{"compound": "Al3Rh2Ir", "space_group": "Cmmm, No. 65", "method": "optB86b-vdW", "density of states within about 0.2 eV of the Fermi level [states/eV per atom]": 0.346}
{"compound": "PdMn7", "space_group": "Fm-3m", "method": "r2SCAN", "density of states within about 0.2 eV of the Fermi level [states/eV per atom]": 0.869, "spin polarisation near the Fermi level [%]": -61.71, "largest spin moment on one atom [μB]": 3.845}
{"compound": "AgCu2Al", "space_group": "Pmm2", "method": "r2SCAN", "density of states within about 0.2 eV of the Fermi level [states/eV per atom]": 0.256, "mean Fermi velocity [10⁵ m/s]": 11.11, "Drude plasma energy (mean over directions) [eV]": 8.274, "resistivity times mean free path, ρλ (mean over directions) [10⁻¹⁶ Ω m²]": 8.476}
{"compound": "GaW2C", "space_group": "P63/mmc, No. 194", "system": "at 4.5 GPa", "method": "MS-PBEl", "density of states within about 0.2 eV of the Fermi level [states/eV per atom]": 0.511}